Computed values

SnSiSe4 (I-4) by PET-OMat-S (machine-learned potential) => elastic constant C44 13.45 GPa, Poisson's ratio (Hill average) 0.217, longitudinal speed of sound in a polycrystal 2.365 km/s, transverse speed of sound in a polycrystal 1.421 km/s, elastic Debye temperature 148.4 K
ZnSnBi2 (R3m) by HISS+SOC => volume 34.4 Å³ per atom
Ga2TeS (R3m) by DFT-HSE06 => density of states within about 0.2 eV of the Fermi level 0.172 states/eV per atom, mean Fermi velocity 7.705 10⁵ m/s
Ba2NiCuAs2 (P-6m2) by DFT-r2SCAN => volume 24.5 Å³ per atom
ilmenite MgTiO3 by WC => theoretical band gap 3.60 eV; vs measured: band gap = 3.7 eV (298 K)
Ga4PAsSb2 (P-4m2), on the lattice of In4PAsSb2 by DFT-r2SCAN (remark: doubtful) => lowest optical phonon at the zone centre (negative if imaginary) 52.16 cm⁻¹
CsNaPH (P3m1), at 3 GPa by r2SCAN+D4 => volume 23.6 Å³ per atom
ZrS2 (P63mc), +1.2% uniaxial strain along [0001] by DFT (LDA) => theoretical band gap 1.03 eV; vs measured: unstrained ZrS2 (phase not stated): band gap = 1.68 eV (indirect)